rev-vdW-DF2 gives ordered WS₀.₅Te₁.₅ (space group Pm) a cell volume per atom of 25 Å3/atom.
hybrid DFT (HSE06) gives HfNi₆Zn (space group P-6m2) (remark: doubtful) a cell volume per atom of 12 Å3/atom.
hybrid DFT (HSE06) predicts that Au₂BaP₂Sr (space group I-4m2) has a cell volume per atom of 24 Å3/atom.
DFT (r2SCAN) gives CuGaS₃Zn (space group Cm) a cell volume per atom of 19 Å3/atom.
DFT (r2SCAN) predicts that As₅Cu₆Sr₂ (space group I4/mmm) has a cell volume per atom of 18 Å3/atom.
DFT (PBEsol) gives Nb3V3Mo6Si4 (space group P1) a cell volume per atom of 14 Å3/atom.
PET-OMat-S (machine-learned potential) predicts that Mn₂S₄V (space group C2/m) has a cell volume per atom of 15 Å3/atom.
r2SCANh predicts that Al₄GaInN₂P₄ (space group Cm) has a cell volume per atom of 17 Å3/atom.